Within r²SCAN + Landauer transport, the bcc-Mo asymmetric 52.2° Σ75 (3 -4 0)/(2 -11 10) grain boundary with F impurities (most stable arrangement found, 2.69 solute atoms per nm²) (remark: this method missed its lab check on pure metals' clean boundaries; the solute changed the boundary's structure; a lower structure may exist) is found to have a specific resistance added to the clean boundary's of 0.144 fΩ m², a specific resistance of 1.09 fΩ m², a mean electron reflection probability (incident from the (3 -4 0) grain) of 56.5 %, a mean electron reflection probability (incident from the (2 -11 10) grain) of 55.8 % and a Landauer conductance per area of 0.5160 ×10¹⁵ S/m².
Within RPBE on rescaled rev-vdW-DF2 geometries, the CsCl-type RuSi(110) slab with one W-for-Si substitution 2.1 Å below its Ru/Si-terminated surface (remark: the same calculation in rev-vdW-DF2 missed its lab check on pure metals) is found to have a substitution energy (W taken from solid W, Si returned to solid Si) of 1.53 eV and a segregation energy (from the like site 4.2 Å deep, negative if this site is favored) of -0.55 eV.
Within HSE06, a Mn substitutional on Ga (MnGa) in wurtzite GaN (energetically preferred configuration in each charge state) (remark: not checked against measurements) is found to have a relaxation volume (charge 0) of 1.4 Å³, a slope of the formation energy with tensile biaxial strain in the (001) plane (charge 0) of -81 meV/%, a slope of the formation energy with tensile strain under uniaxial stress along [100] (charge 0, minimum over orientations) of -30 meV/% and a slope of the formation energy with tensile strain under uniaxial stress along [100] (charge 0, maximum over orientations) of -23 meV/%.
Within r²SCAN + defect scattering theory, an interstitial H atom (H_i) in RuAl [Pm-3m, no. 221] (remark: not checked against measurements) is found to have a residual resistivity in the dilute limit of 0.650 μΩ cm per at.%.